monoclinic IrRhLa2 (P2_1/m, #11); DFT (r2SCAN); Ir 5d PDOS per atom integrated over occupied states 8.1; mean energy of the filled iridium 5d states measured from the Fermi level -2.15 eV